Q: What does HSE06 on r²SCAN geometries give for interstitial Na at the C core of the basal 90° Shockley partial in silicon carbide (SiC) (space group P63mc, #186) (4H polytype, Burgers vector 1/3⟨1-100⟩, line along ⟨11-20⟩, glide plane (0001), core structure: glide set, with the double-period reconstruction, one defect per 12.3 Å of line) (remark: not checked against measurements)?
A: The equilibrium charge state q at the dislocation core for EF = E_VBM + Eg/2 is 1 e, the stable q (bulk site, EF − EV = Eg/2) is 1 e, the charge transition level ε(+1/0) at the dislocation core, relative to the bulk VBM is 1.76 eV and the charge transition level ε(0/-1) at the dislocation core, relative to the bulk VBM is 1.83 eV.

Task: estimate the r²SCAN+rVV10 on r²SCAN geometries result for sp²-bonded amorphous BN with a single Sn interstitial (EF = Eg/2 above the VBM) (remark: not checked against measurements; the glass is a bond-switching model; no lower charge was tried; the guest binds to a flaw of the glass in some cells; an electronic state is unsure).
Answer: equilibrium charge state 0.00 e

Q: What does DFT (r2SCAN) give for aluminum interstitial in amorphous TiO2 (EF = Eg/2 above the VBM) (remark: not checked against measurements; a learned potential made the glass)?
A: The equilibrium charge state is 3 e.

Task: estimate the HSE06 on r²SCAN geometries result for an extra Li atom in organosilicate glass (SiCOH) with one methyl group to each Si (EF = Eg/2 above the VBM) (remark: not checked against measurements; the glass is a bond-switching model).
Answer: equilibrium charge state 1 e

Task: estimate the HSE06 on r²SCAN geometries result for C on As's site at the perfect screw dislocation in gallium(III) arsenide (GaAs) (space group F-43m, #216) (Burgers vector 1/2⟨110⟩, line along ⟨110⟩, core structure: glide set, reconstructed with a double period, one defect per 16.0 Å of line) (remark: not checked against measurements).
Answer: equilibrium charge state q at the dislocation core for EF = E_VBM + Eg/2 -1 e, stable q (bulk site, EF − EV = Eg/2) -1 e and charge transition level ε(+1/-1) at the dislocation core, relative to the bulk VBM 0.38 eV

Q: What does DD-PBE0 on r²SCAN geometries give for an interstitial Ba in organosilicate glass (SiCOH) with CH2 making up a quarter of the inter-silicon bridges (EF = Eg/2 above the VBM) (remark: not checked against measurements; the glass is a bond-switching model)?
A: The equilibrium charge state is 2 e.

Task: estimate the r²SCAN+rVV10 on r²SCAN geometries result for copper interstitial in amorphous Na2Si2O5 (EF = Eg/2 above the VBM) (remark: not checked against measurements; a learned potential made the glass).
Answer: equilibrium charge state 1 e

Task: estimate the DD-PBE0 on r²SCAN geometries result for interstitial Cu in amorphous SiBCN containing 8% H (EF = Eg/2 above the VBM) (remark: not checked against measurements; the glass is a bond-switching model; no lower charge was tried; the guest binds to a flaw of the glass in some cells).
Answer: equilibrium charge state -1 e

Q: What does DFT (r2SCAN) give for an extra Cu atom in amorphous Sc2O3 (Fermi level at mid-gap) (remark: not checked against measurements; a learned potential made the glass)?
A: The equilibrium charge state is 1 e.

Task: estimate the DFT (r2SCAN) result for K dissolved interstitially in low-k organosilicate glass (SiCOH) with two CH3 groups for every three Si (EF = Eg/2 above the VBM) (remark: not checked against measurements; the glass is a bond-switching model).
Answer: equilibrium charge state 1 e

Q: What does HSE06 on r²SCAN geometries give for copper interstitial in amorphous GeSe2 (EF = Eg/2 above the VBM) (remark: not checked against measurements; a learned potential made the glass; no lower charge was tried; the guest binds to a flaw of the glass in some cells)?
A: The equilibrium charge state is -1 e.

Task: estimate the HSE06 on r²SCAN geometries result for sodium interstitial in amorphous TiSi2O6 (EF = Eg/2 above the VBM) (remark: not checked against measurements; a learned potential made the glass).
Answer: equilibrium charge state 1 e